an antiparallel bilayer of H-MoTe2 in AbA AcA stacking (sites lettered from the bottom, anions in capitals) was studied in DFT (LDA) (remark: not checked against measurements), where its energy relative to AbA BaB stacking equals 105.84 meV per unit cell and its interlayer spacing between the facing atomic planes equals 4.150 Å. Within r2SCAN with HSE06 band edges, O substituting for P in zinc-blende AlP (in the growth that favours it most, with chemical potentials relative to the elements of -5.51 eV for O and -1.49 eV for P) (remark: not checked against measurements) is found to have a formation energy with Fermi level at valence band top (charge +1) of 1.14 eV and a formation energy with Fermi level at valence band top (charge -1) of 4.99 eV. The reaction Ru(tmm)(CO)3 → Ru(tmm)(CO)2* + CO* (Ru(tmm)(CO)3 = tricarbonyl(trimethylenemethane)ruthenium) at a full inhibitor layer of bis(dimethylamino)dimethylsilane (bound by SiMe2(NMe2)2 → SiC6H17N2* + ½ H2; 2.0 per nm²) on bare Mo(110) (1.54 nm² cell, gas at 10 Pa) was studied in transition-state theory on optB88-vdW//r2SCAN+rVV10 (remark: not checked against measurements; from a constrained structure, not a true saddle; the inhibitors move aside, over an unknown barrier; the rate leaves out the wait in a deeper state, so may be far too fast; the top may be a constrained point on the way into the layer; with estimated vibrations), where its log10 of the rate constant of the reaction from the adsorbed state in s⁻¹ (250 °C) equals 11.7. a free-standing (110) film of 8 cation layers cut from monoclinic (P21/c) Hf0.5Zr0.5O2 (Hf and Zr in alternate planes, 2×1 cell, bare) was studied in r2SCAN+rVV10 (remark: not checked against measurements), where its spacing between cation layers 1 and 2 (counted from the face with the higher vacuum level) equals 1.259 Å, its spacing between cation layers 2 and 3 (counted from the face with the higher vacuum level) equals 2.268 Å, its spacing between cation layers 3 and 4 (counted from the face with the higher vacuum level) equals 1.432 Å, its spacing between cation layers 4 and 5 (counted from the face with the higher vacuum level) equals 2.175 Å, its spacing between cation layers 5 and 6 (counted from the face with the higher vacuum level) equals 1.431 Å and its spacing between cation layers 6 and 7 (counted from the face with the higher vacuum level) equals 2.264 Å. Within r2SCAN on HSE06 geometries, a vacant In site in zinc-blende InP (charge -1, spin 1, about C2v symmetry, nucleus: In with 4 P at 2.53 to 2.59 Å, 4.86 Å from the atom with the most spin, mean of 4 alike) (remark: a lower, rearranged state exists; the ground state is unsure; the isotropic part lacks core polarization; in a test radical the isotropic part was over 25% off the all-electron value) is found to have an isotropic ¹¹⁵In hyperfine coupling a of 13.2 MHz and an axial ¹¹⁵In hyperfine coupling b (A∥ = a + 2b) of 2.22 MHz. Within optB88-vdW//rev-vdW-DF2, *SiClF → *SiCl + *F on TaSi2(10-12) (Si-terminated) (remark: not checked against measurements) is found to have a reaction energy (each species adsorbed separately) of -0.21 eV. An ordered monolayer of the amine C18H39N (R-NH2 → RNH2*, R = octadecyl) on pristine (0001) facet of Co (3.81 molecules per nm², 1 per cell) was studied in r2SCAN+rVV10 on rev-vdW-DF2 geometries (remark: this kind of calculation missed its lab check; such changes were mostly too negative), where its change in work function on coating equals -2.66 eV. Within transition-state theory on HSE06-D3(BJ)//r2SCAN+rVV10, the reaction [C4H10O3P]* + Ru(dmbd)(CO)3 → [C4H10O3P]Ru(dmbd)(CO)2* + CO (Ru(dmbd)(CO)3 = tricarbonyl(2,3-dimethylbutadiene)ruthenium) at a full inhibitor layer of butylphosphonic acid (bound by BuPO3H2 + OH* → PC4H10O3* + H2O; 3.4 per nm²) on a-SiO2 with a surface OH coverage of 4.1 per nm² (1.45 nm² cell, gas at 10 Pa) (remark: not checked against measurements; an unconfirmed saddle; one patch of a glass that a learned potential made; the slab has a lower form; with estimated vibrations) is found to have a Arrhenius activation energy of the reaction from the adsorbed state (250 °C) of 1.55 eV, a log10 of the rate constant of the reaction from the adsorbed state in s⁻¹ (250 °C) of -1.3, a log10 of the reverse rate constant in s⁻¹ (250 °C) of 10.0 and a log10 of the reaction probability per collision (250 °C) of -14.6.